Simulation summary

Crystal	System	Functional	Remark	Thermodynamic transition level ε(+1/0) relative to the Si valence band maximum [eV]	Thermodynamic transition level ε(0/-1) relative to the Si valence band maximum [eV]
interstitial H in the SiO2/Si(111) interface region	depth of 0.8 Å in amorphous SiO2 from interface 2, 1 O neighbor(s) in charge state +1, 1 Si neighbor(s) in charge state -1	r2SCAN	one site in one model; a metastable level in HSE06; its rebonding leaves an atom further out short of a bond; the same calculation in HSE06 missed its lab check	0.37	0.52